Computed values

Q: What does CCSD(T)//PBE0-D3(BJ) give for the gas-phase reaction Ge(OMe)4 → GeH(OMe)3 + HCHO (remark: not checked against measurements)?
A: The one-step enthalpic barrier at 298 K is 278.4 kJ/mol.

Task: estimate the ωB97M-V//PBE0-D3(BJ) result for the gas-phase reaction HCHO → CO + H2 (remark: this method missed its lab check on main-group barriers).
Answer: enthalpy barrier at 298 K for one step 342.7 kJ/mol

Task: estimate the PBE0-D3(BJ)//ωB97X-D3(BJ) result for the gas-phase reaction Hf(CH3)2Cp2 + SiH(OSiH3)3 → Hf(Si(OSiH3)3)(CH3)Cp2 + CH4 (second reactant: a molecular model of a hydride; surface modeled: silica) (remark: not checked against measurements).
Answer: 298 K activation enthalpy for the singlet channel measured from the separated-reactant asymptote 90.5 kJ/mol

Task: estimate the CCSD(T)//PBE0-D3(BJ) result for the gas-phase reaction SiHMe(OEt)2 → SiH2Me(OEt) + MeCHO (remark: not checked against measurements).
Answer: one-step enthalpic barrier at 298 K 285.0 kJ/mol

Q: What does r²SCAN-D4//PBE0-D3(BJ) give for the gas-phase reaction AlCl2(OEt) → AlHCl2 + MeCHO (remark: not checked against measurements; the saddle lies below the separated products)?
A: The one-step enthalpic barrier at 298 K is 130.4 kJ/mol.

Task: estimate the PBE0-D3(BJ)//ωB97X-D3(BJ) result for the exchange reaction TiBr4(g) + SiH(CH3)3(g) → TiHBr3(g) + SiBr(CH3)3(g) (remark: not checked against measurements).
Answer: 298 K activation enthalpy for the singlet channel measured from the separated-reactant asymptote 79.4 kJ/mol

Task: estimate the PW6B95-D3(BJ)//ωB97X-D3(BJ) result for the vapor-phase conversion of SnCl4 and CH3 into SnCl3 and CH3Cl by an abstraction mechanism (remark: the same calculation in ωB97M-V missed its lab check on activation energies).
Answer: ΔH‡(298 K) relative to separated reactants on the doublet surface 28.4 kJ/mol

Task: estimate the ωB97M-V//PBE0-D3(BJ) result for the gas-phase reaction Cd(NEt2)2 → Cd(NHEt)(NEt2) + C2H4 (remark: not checked against measurements; a lower saddle may have been missed).
Answer: one-step enthalpic barrier at 298 K 254.0 kJ/mol, activation Gibbs energy ΔG‡ at 298 K and 1 bar for a single step 254 kJ/mol, activation Gibbs energy ΔG‡ at 500 K and 1 bar for a single step 254 kJ/mol and activation Gibbs energy ΔG‡ at 700 K and 1 bar for a single step 254 kJ/mol